According to LDA, monoclinic Li₂Tl₂SiS₆ (Cc, #9) (remark: doubtful: it includes the strain energy of another functional's geometry) has a formation enthalpy of -0.74 eV/atom. At the rev-vdW-DF2 level, rhombohedral Hf₃S₅Se (R3, #146) shows a formation enthalpy of -1.67 eV/atom. At the RPA@PBEsol level, cubic CuSi₂ (Fm3̄m, #225) (remark: doubtful: it includes the strain energy of another functional's geometry) shows a formation enthalpy of 0.29 eV/atom. According to PET-MAD-S 1.6 (machine-learned potential), orthorhombic ordered Sn₀.₂₅Ge₀.₇₅S (Pmmm, #47) has a formation enthalpy of -0.22 eV/atom. According to HSE06, WCoFe6 (Fmmm) (remark: doubtful: it includes the strain energy of another functional's geometry) has a formation enthalpy of 0.53 eV/atom. At the vdW-DF2 level, cubic Zr₄Ni₅Pt₃Sn₄ (P4̄3m, #215) shows a formation enthalpy of -0.47 eV/atom. At the vdW-DF-cx level, orthorhombic V₂Se₅ (Pmmn, #59) (remark: doubtful: it includes the strain energy of another functional's geometry) shows a formation enthalpy of -0.28 eV/atom. According to OFR2, HfTa2SiC3 (R3m) (remark: doubtful: it includes the strain energy of another functional's geometry) has a formation enthalpy of -0.46 eV/atom. At the PBEsol level, orthorhombic LuNiGa₂ (Cmcm, #63) shows a formation enthalpy of -0.68 eV/atom. At the BLYP level, hexagonal Cu₆In₂SnSb (P6̄m2, #187) (remark: doubtful: it includes the strain energy of another functional's geometry) shows a formation enthalpy of 0.25 eV/atom. According to PET-MAD-S 1.6 (machine-learned potential), orthorhombic Zr₃Sn (Cmcm, #63) has a formation enthalpy of -0.41 eV/atom. At the PBEsol level, cubic Cu₃CaTe₄ (P4̄3m, #215) shows a formation enthalpy of -0.16 eV/atom. At the LDA level, orthorhombic PbCd₄S₅ (Imm2, #44) (remark: doubtful: it includes the strain energy of another functional's geometry) shows a formation enthalpy of -0.57 eV/atom. At the RPA@r2SCAN level, tetragonal Sc₂OsPd (P4/mmm, #123) shows a formation enthalpy of -0.73 eV/atom. According to SevenNet-l3i5 (machine-learned potential), monoclinic HfZr₂PdNi₃As₄ (Pm, #6) has a formation enthalpy of -0.79 eV/atom. At the r2SCAN level, Zr4NbC5 (I4/m) shows a formation enthalpy of -1.01 eV/atom.